DFT results

Crystal  Space group  System  Method  Result  observed
Al5Mn2Sc  I4/mmm  -  PBEsol  magnetization M 0.0 μ_B/atom  -
Ho5Tl3  P63/mcm  (11-22) surface  r2SCAN  surface energy σ 1.1 J/m²  -
cubic CdF2  -  -  r2SCAN  magnetization M 0.0 μ_B/atom  -
Ba11Sr4PdO16  I4/mmm  (100) surface  r2SCAN  surface energy σ 0.4 J/m²  -
CaLaNi17  R3m  -  r2SCAN  magnetization M 0.5 μ_B/atom  -
(0001) Ta2Se surface  P-3m1  -  vdW-DF-cx  vacuum work function 5.2 eV  -
(113) Ti2Si3 surface  Fmmm  -  r2SCAN  vacuum work function 4.4 eV  -
MgTe  F-43m  -  r2SCAN  density ρ 3.73 g/cm^3; energy relative to competing phases -524 meV atom⁻¹; cohesive energy 3.05 eV per atom  MgTe (phase not stated): cohesive energy 132 kcal/mol (four-coordinate structure); MgTe (wurtzite, P63mc): density 3.85 g/cm³